Simulation summary

dissociation of adsorbed CH3N(CH)CH3 into adsorbed CH3N(C)CH3 and H on Ru(0001); RPBE//rev-vdW-DF2 (remark: not checked against measurements); reaction energy with each species adsorbed separately: -0.70 eV